First-principles data

Formula; System; Functional; Remark; Result
otherwise H-terminated Si(110); band of the antisymmetric C-H stretch of CH3 bonded to Si (2 modes per cell) at the reacting site after the step Ga(CH3)3(g) → Ga(CH3)2* + CH3* (at two bonded surface atoms (bare Si and bare Si)), cell covering 1.3 square nanometres; GGA-PBEsol; the product may have lower forms; mean length of the bonds involved in the stretch 1.104 Å
amorphous Si3N4 with 4.3 F and 4.3 NH per nm²; band of the N-H stretch of NH bonded to two Si (2 modes per cell), 1.2 nm² cell; GGA-PBEsol; one small patch, and a learned potential made the glass; mean length of the bonds involved in the stretch 1.019 Å
zinc-blende ZnS(110) with 1 ML of H2S (one per surface Zn), one-third dissociated into SH and H; "band of the S-H stretch of weakly hydrogen-bonded SH2 bonded to Zn (the 2nd highest in wavenumber of 3 such; one mode per cell) at the reacting site before the step S-H* + SiMe3(NMe2) → S-SiMe3* + HNMe2, cell covering 1.2 square nanometres"; rev-vdW-DF2; -; mean length of the bonds involved in the stretch 1.380 Å
bare (10-10) surface of GaN; "band of the symmetric C-H stretch of CH3 bonded to Si (the higher in wavenumber of 2 such; 2 modes per cell) at the reacting site after the step SiMe3(NMe2) → SiMe3* + NMe2*, cell covering 1.0 square nanometres"; rev-vdW-DF2; the product may have lower forms; mean length of the bonds involved in the stretch 1.103 Å
a-InGaZnO4 (6.9 OH/nm²); band of the O-H stretch of OH bonded to Ga (2 modes per cell) at the reacting site before the step O-H* + O-AlCl2* → (O)2AlCl* + HCl (earlier: AlCl3 monomer binds at O-H and loses Cl as HCl), cell covering 1.2 square nanometres; GGA-PBEsol; "one small patch, and a learned potential made the glass; other bonds also changed, which the equation doesn't show"; mean length of the bonds involved in the stretch 0.973 Å
Ru(0001) (clean); "band of the symmetric Ru-C stretch of CH2 bonded to C and three Ru (mixed with the skeletal bend at Ru bonded to C and 9 Ru; 2 modes per cell) at the reacting site after the step ZnEt* → Zn* + Et* (earlier: ZnEt2 dissociates at its bond to Et), cell covering 1.0 square nanometres"; r2SCAN+rVV10; the product may have lower forms; "mean length of the bonds involved in the stretch 2.209 Å; interatomic force constant along the bond axis, from the Cartesian Hessian 3.1 eV/Å²; proportion of the band due to the named motion 56 %"
a-SiO2 (4.1 OH/nm²); "band of the Si-O stretch of O bonded to Mo and Si (the lower in wavenumber of 2 such; one mode per cell) at the reacting site before the step O-H* + (O)2MoCl3* → (O)3MoCl2* + HCl (earlier: MoCl5 binds at O-H and loses Cl as HCl, then the grafted group loses Cl as HCl to another O-H), cell covering 1.5 square nanometres"; rev-vdW-DF2; one small patch, and a learned potential made the glass; mean length of the bonds involved in the stretch 1.664 Å
bare Rh(111); band of the antisymmetric N-H stretch of NH2 bonded to two Rh (2 modes per cell) at the reacting site after the step N2H4 → NH2* + NH2* (N2H4 dissociates at its N-N bond), 1.0 nm² cell; r2SCAN+rVV10; the product may have lower forms; "mean length of the bonds involved in the stretch 1.017 Å; interatomic force constant along the bond axis, from the Cartesian Hessian 39.6 eV/Å²"
NH2/H-terminated AlN(10-10) (one NH2 on each surface Al, one H on each surface N); "band of the Al-N stretch of NH2 bonded to Al (mixed with the rock of NH2 bonded to Al; motion of the slab's own bonds; 5 modes per cell) at the reacting site after the step N-H* + MoO2Cl2 → N-MoO2Cl* + HCl, cell covering 0.9 square nanometres"; r2SCAN+rVV10; the product may have lower forms; "mean length of the bonds involved in the stretch 1.822 Å; interatomic force constant along the bond axis, from the Cartesian Hessian 16.0 eV/Å²; proportion of the band due to the named motion 63 %"
hydroxyl-terminated monoclinic HfO2(-111) with 2.3 terminal and 2.3 bridged OH per nm²; band of the antisymmetric Si-Cl stretch of Cl bonded to Hf and Si (one mode per cell) at the reacting site after the step O-H* + Si(nPr)Cl3 → O-Si(nPr)Cl2* + HCl, cell covering 1.3 square nanometres; r2SCAN+rVV10; the product may have lower forms; "mean length of the bonds involved in the stretch 2.260 Å; interatomic force constant along the bond axis, from the Cartesian Hessian 2.8 eV/Å²; proportion of the band due to the named motion 32 %"
bare α-Al2O3(0001); "band of the antisymmetric Si-C stretch of CH3 bonded to Si (mixed with the rock of CH3 bonded to Si; skeletal bend at Si bonded to two C, N and O; the higher in wavenumber of 2 such; one mode per cell) at the reacting site after the step SiMe2(NMe2)2 → SiMe2(NMe2)* + NMe2*, 1.4 nm² cell"; GGA-PBEsol; "other bonds also changed, which the equation doesn't show; the product may have lower forms"; mean length of the bonds involved in the stretch 1.842 Å
hydroxylated monoclinic ZrO2(-111), with 4.5 bridging OH per nm²; band of the Zr-O stretch of OH bonded to Hf and Zr (one mode per cell) at the reacting site after the step O-HfCl3* + H2O → O-HfCl2(OH)* + HCl (earlier: HfCl4 binds at O-H and loses Cl as HCl), 1.3 nm² cell; rev-vdW-DF2; the product may have lower forms; mean length of the bonds involved in the stretch 2.194 Å
W(110) (clean); "band of the symmetric W-C stretch of C bonded to Mo, O and three W (mixed with the skeletal bend at C bonded to Mo, O and three W; the lower in wavenumber of 2 such; one mode per cell) at the reacting site after the step Mo(CO)6 → Mo(CO)5* + CO*, cell covering 1.1 square nanometres"; rev-vdW-DF2; the product may have lower forms; mean length of the bonds involved in the stretch 2.215 Å
bare Mo(110); band of the Ti-Cl stretch of Cl bonded to Mo and Ti (one mode per cell) at the reacting site before the step TiCl3* → TiCl2* + Cl* (earlier: TiCl4 dissociates at its bond to Cl), 1.1 nm² cell; rev-vdW-DF2; -; mean length of the bonds involved in the stretch 2.326 Å
bare (010) surface of β-Ga2O3; "band of the antisymmetric C-H stretch of CH3 bonded to N (mixed with the C-H stretch of CH3 bonded to Si; the lower in wavenumber of 2 such; 2 modes per cell) at the reacting site after the step SiMe3(NMe2) → SiMe3* + NMe2*, cell covering 1.4 square nanometres"; r2SCAN+rVV10; the product may have lower forms; "mean length of the bonds involved in the stretch 1.094 Å; interatomic force constant along the bond axis, from the Cartesian Hessian 29.2 eV/Å²"
Al(111) (clean); "band of the antisymmetric Al-O stretch of O bonded to three Al (the lower in wavenumber of 2 such; one mode per cell) at the reacting site after the step MoO2Cl2 → MoOCl2* + O*, cell covering 1.1 square nanometres"; rev-vdW-DF2; the product may have lower forms; mean length of the bonds involved in the stretch 1.852 Å